When undoped MgSe (zinc blende, F-43m) is measured, the band gap is 4.05 eV (300 K). According to HSE06, substitutional carbon on the selenium site ($\mathrm{C_{Se}}$) in wurtzite magnesium selenide [P6$_{3}$mc, hexagonal] (1 in 24) (remark: doubtful) has a calculated maximum gap around the Fermi energy of 1.653 eV.

According to HSE06, substitutional phosphorus on the selenium site ($\mathrm{P_{Se}}$) (site 2 of 4) in Pb$_{7}$Se$_{4}$Te$_{3}$ [Cm, monoclinic] (1 in 12) has a calculated maximum gap around the Fermi energy of 0.550 eV and a calculated E$_{LUMO}$ − E$_{HOMO}$ of 0.000 eV.